{"compound": "diffusion of the B interstitial or interstitialcy along the Σ3 (112)[1-10] symmetric tilt grain boundary in diamond-cubic Si", "system": "charge 0", "method": "DFT-HSE06", "remark": "not checked against measurements; a filled level lies in the conduction band, so the defect's own charge may not be the cell's", "energy of segregation of the defect from the Si bulk (negative when exothermic) [eV]": -1.33}